Calculated properties

Calculations on an O atom (of a hydroxyl; neighbours In at 2.27 Å (which has 5 O), In at 2.31 Å (6 O), In at 2.31 Å (5 O); H at 0.997 Å; 1.0 Å from the defect) at interstitial H (charge -1; as a hydroxyl; nearest metals In at 2.6 Å, In at 2.6 Å, Ga at 2.7 Å, Ga at 2.8 Å and In at 2.8 Å) in a-InGaZnO4 at a low density of 5.24 g/cm³ with r2SCAN ΔSCF (remark: a learned potential made the glass; metals trap two of the electrons, and in HSE06 such forms are almost never as stable as charge +1; without the cell's charged background, about 0.2 eV higher per unit of positive charge) yield an oxygen 1s core-level binding energy minus its mean value in the film without defects of 1.13 eV.